Task: estimate the VASP (PBEsol) result for WS₂ with 10^20.5 tantalum dopant atoms per cubic centimetre, synthesized at 1100 °C with the anion share set to 0.8 (remark: an upper limit).
Answer: log10 of the number of compensating elementary charges per cm³ 12